| formula | symmetry | system | functional | remark | net magnetization [μ_B/atom] |
|---|---|---|---|---|---|
| Cr4MoN5 | R-3m | - | DFT-PBEsol | - | 1.03 |
| KLiMn3S6 | C2, no. 5 | at a pressure of 12 GPa | DFT-PBEsol | doubtful | 0.08 |
| CdFeBr4 | - | sheet | DFT-PBE | - | 0.67 |
| FePtPdNi | Pmmm | - | DFT (r2SCAN) | - | 1.26 |
| MnFe3N | Pm-3m, no. 221 | under uniaxial strain of -1% in the [110] direction | TPSS | - | 2.18 |
| Li4Mn5Sn3O16 | Cm | - | PBE+U | - | 0.68 |
| LuCuNiO4 | C2/c, no. 15 | - | DFT (r2SCAN) | - | 0.00 |
| Mn3Sn | P6_3/mmc, no. 194 | - | DFT (r2SCAN) | - | 2.30 |
| VFe3N | P4/mmm, no. 123 | (110) biaxial strain, ε∥ = -1.5%, ε⊥ = 0 | DFT-PBEsol | doubtful | 0.68 |
| LuNi5 | P6/mmm, no. 191 | -1.2% (11-20) biaxial strain | revPBE | - | 0.21 |
| CuCoPtNi | Pmmm, no. 47 | -0.75% (100) biaxial strain | DFT (LDA) | - | 0.61 |
| Gd5Ni6In11 | Cmmm, no. 65 | - | PBE+U | - | 1.64 |